First-principles data

Within HSE06, the Al_Zn-V_In associate in monoclinic indium gallium zinc oxide (P2/m) (cation-ordered cell, minimum-energy defect configuration for every charge state) (remark: not checked against measurements) is found to have a relaxation volume at charge -2, Fermi level at the top of the valence band of -4.4 Å^3, a relaxation volume in charge state -2 with the Fermi level at the conduction band minimum of -11.8 Å^3, a strain derivative of the defect formation energy, dE_f/dε, for biaxial tension in the (001) plane, q = -2, EF at the VBM of 40 meV/% and a rate of change of formation energy with axial tensile strain, stress applied along [100] only, charge -2, electron chemical potential at the valence band maximum of 35 meV/%.

Within r²SCAN+rVV10, the band of the bend of OH bonded to Si (mixed with the Si-O stretch of OH bonded to Si; motion of the slab's own bonds; the higher in wavenumber of 2 such; one mode per cell) at the reacting site before the step O-H* + SiH2I2 → O-SiH2I* + HI on SiO2 (amorphous, surface OH: 4.1 nm⁻²) (lateral cell size 1.5 nm²) (remark: not checked against measurements; one small patch, and a learned potential made the glass; less sure, as it couples to atoms that were held) is found to have an infrared intensity I⊥ (per cell, field perpendicular to the surface plane) of 79 km/mol.